Calculated properties

With r2SCAN, we obtain for yttrium iridium aluminum silicide (Y2Ir4AlSi3) (P-4m2, #115) a color coordinate L* of 76, an a* of 3, a b* of 1 and a CIELAB chroma C* of 3.

Calculations on Zr5CS5 (C2/m, #12) with r2SCAN yield a color coordinate L* of 76, an a* of 0.00, a b* of 32 and a CIELAB chroma C* of 32.